Simulation summary

- TaF5(ads) → TaF4(ads) + F(ads) on Al-terminated Al3Ta(110), CH3CH(CH2)CH3-precovered at 3.6 nm⁻², 1.4 nm² cell: harmonic transition-state theory on RPBE//rev-vdW-DF2 (remark: the layer rearranges into a higher form than its reference, and a lower one may exist; an adsorbed state may be short-lived; may be too fast, as any rise to the separated fragments isn't counted; the reactant is unbound in this method, so this means little) log10 of the forward rate constant in s⁻¹ (200 °C) 11.6, log10 of the forward rate constant in s⁻¹ (300 °C) 11.8, log10 of the forward rate constant in s⁻¹ (400 °C) 12.0
- Al-on-Hf substitutional defect near the amorphous HfO2/amorphous Al2O3 heterointerface, 2.2 Å into the amorphous HfO2 from interface 2, at a site bonded to 6 O: HSE06 hybrid DFT (remark: one site in one model) net spin moment (charge state -1) 0.00 μB, length of the Al atom's shortest bond, to O (charge state -1) 1.730 Å, intrinsic atomic orbital (IAO) charge of the Al atom (charge state -1) 1.27 e
- amorphous In-Ga oxide (In:Ga = 2:1), random atom, defect-free: LAK ΔSCF on r²SCAN geometries (remark: not checked against measurements; a learned potential made the glass) core-level O 1s binding-energy shift (relative to its element's mean in the defect-free film, mean over the 7 sites where it's bonded to 3 In) -0.49 eV, core-level O 1s binding-energy shift (relative to its element's mean in the defect-free film, mean over the 18 sites where it's bonded to 3 In and 1 Ga) 0.07 eV, core-level O 1s binding-energy shift (relative to its element's mean in the defect-free film, mean over the 12 sites where it's bonded to 4 In) -0.09 eV, core-level O 1s binding-energy shift (relative to its element's mean in the defect-free film, mean over the 6 sites where it's bonded to 1 In and 2 Ga) 0.19 eV
- rhodium monosilicide (Pnma), silver-on-silicon substitution (Ag_Si): optB86b-vdW on r²SCAN geometries (remark: not checked against measurements) solution energy (against bulk Ag and bulk Si) 3.27 eV
- reaction Cu(hfac)(vtms)* → Cu(vtms)* + hfac* on Al-terminated θ-CuAl2(001) precovered with 5.5 C2H5 per nm², 1.83 nm² cell, hfac: hexafluoroacetylacetonate, vtms: vinyltrimethylsilane, SiC5H12: rev-vdW-DF2 (remark: this method missed its lab check on clean surfaces' barriers; the surface itself rearranges; the layer rearranges into a higher form than its reference, and a lower one may exist; any barrier to entering the layer is left out; no saddle was found on the path) energy of the proposed path's top relative to the gas-phase reactant 0.32 eV
- W on Ga's site with added H near the interface of amorphous Al2O3 on β-Ga2O3(-201), 2.3 Å into the β-Ga2O3 from interface 1: TASK (remark: one site in one model; a metastable level in HSE06; the passivant doesn't stay bonded at the defect; its depth differs with its charge; not checked against measurements) transition level above valence band of β-Ga2O3 (+2/+1) 3.61 eV, transition level above valence band of β-Ga2O3 (+1/0) 3.03 eV
- wurtzite gallium(III) nitride (P63mc), defect pair of a zinc-on-gallium substitution and fluorine in an interstitial position (Zn_Ga–F_i), charge -1, Cs symmetry, local vibrational mode: the highest of 6, mostly of atoms other than the defect's F: RPBE at r²SCAN's lattice (remark: may lie within the host's longitudinal optical band) harmonic wavenumber 760 cm-1
- purple gold (Fm-3m), V_Al–Ar complex, Ar next to 4 Au and 6 Al, including the vacancy's formation, Ar taken from Ar gas, removed Al referred to the pure element: r²SCAN+rVV10 on rescaled r²SCAN geometries (remark: not checked against measurements) solution energy (without zero-point energy) 5.42 eV, solution energy (with zero-point energy from r2SCAN) 5.44 eV
- the reaction CH3OH* → CH2OH* + H* on Mo(321) precovered with 2.7 CH2CHCH2 per nm², 1.11 nm² cell: optB88-vdW//rev-vdW-DF2 (remark: the same calculation in rev-vdW-DF2 missed its lab check on clean surfaces' barriers; the layer rearranges into a higher form than its reference, and a lower one may exist; any barrier to entering the layer is left out) energy of the transition state relative to the gas-phase reactant 0.07 eV
- dinickel silicide (Pnma), gallium diffusion by exchange with a vacancy, on Ni's site, paired with a vacancy of Ni, axes b < a < c: r2SCAN meta-GGA Bader charge of Ga (at the transition state) 0.36 e, magnetic moment of Ga (at the transition state) 0 μB, relaxation volume (at the transition state) 4.2 Å³, shortest Ga-Si distance (at the transition state) 2.43 Å, shortest Ga-Ni distance (at the transition state) 2.48 Å
- near-interface Si vacancy in Al2O3/Si(001), 0.2 Å into the Si from interface 1, the upper (001) face of Si against Al2O3, at a site bonded to 2 O + 2 Si: HISS (remark: one site in one model; shallow levels aren't counted; includes a wider rearrangement of the stack; its rebonding leaves an atom further out short of a bond) stable charge across the gap of Si 0.00 e
- alpha-aluminium oxide, defect pair of a carbon-on-aluminum substitution and a lanthanum-on-aluminum substitution (C_Al–La_Al), charge -2, C1 symmetry, local vibrational mode: the highest of 2: RPBE at r²SCAN's lattice (remark: its lab check passed, but had no case like this) harmonic wavenumber 1035 cm-1
- gaseous PtF2, name: platinum difluoride: G0W0@ωB97X-D3(BJ)//ωB97X-D3(BJ) (remark: not checked against measurements) binding energy of occupied level 7 (counted from the highest, with levels of like energy grouped) 15.8 eV, binding energy of occupied level 8 (counted from the highest, with levels of like energy grouped) 15.9 eV, binding energy of occupied level 9 (counted from the highest, with levels of like energy grouped) 17.3 eV, binding energy of occupied level 10 (counted from the highest, with levels of like energy grouped) 18.3 eV, binding energy of occupied level 11 (counted from the highest, with levels of like energy grouped) 18.8 eV, binding energy of occupied level 12 (counted from the highest, with levels of like energy grouped) 36.4 eV
- Co(acac) adsorbed on Co/Si-terminated CoSi2(110), acac: acetylacetonate: rev-vdW-DF2 (remark: this method missed its lab check) formation energy (against Co(s), CH4(g), H2O(g) and H2(g)) 3.11 eV
- β-trisilicon tetranitride (P63/m), defect pair of a magnesium-on-silicon substitution and silicon on the nitrogen site (Mg_Si–Si_N), charge 0, spin 1/2, on the N site with 3 Si at a mean 1.73 Å, about Cs symmetry, nucleus: Si with 3 N at 1.87 to 1.99 Å, part of the defect, 4.6 Å from the atom with the most spin: PBEsol on HSE06 geometries (remark: the isotropic part lacks core polarization) isotropic ²⁹Si hyperfine coupling a -0.35 MHz, axial ²⁹Si hyperfine coupling b (A∥ = a + 2b) 0.19 MHz
- amorphous InGaZnO4 quenched at 3 K/ps, Zn atom (bonded to 4 O; 3.25 Å from the defect) at an O vacancy holding one H (charge -1; as H on metal; the missing O was bonded to 1 In, 1 Ga and 1 Zn; nearest metals Ga at 1.6 Å, In at 1.9 Å, Zn at 1.9 Å, Ga at 3.2 Å and In at 3.5 Å): HSE06 on r²SCAN geometries (remark: such values missed their lab check; a learned potential made the glass; metals trap two of the electrons, and in HSE06 such forms are almost never as stable as charge +1; includes a lasting rearrangement of the glass; the sign means little, as η is near 1) quadrupole coupling C_Q of ⁶⁷Zn 21.1 MHz